DFT results

crystal  space group  functional  DOS within ~0.4 eV of EF [states/eV per atom]
1T-niobium disulphide  No. 164  DFT (r2SCAN)  0.520